Simulation summary

Compound  System  Functional  Remark  Result
CHC(ads) on Mo(110)  periodic surface cell of 1.12 square nanometres  RPBE//rev-vdW-DF2  a forced packing, past saturation  mean formation energy per adsorbate (8.0 per nm², against CH4(g) and H2(g)) 2.72 eV
C₂H₅(ads) on Ir(111)  periodic surface cell of 1.03 square nanometres  rev-vdW-DF2  a forced packing, past saturation  mean formation energy per adsorbate (9.7 per nm², against CH4(g) and H2(g)) 1.98 eV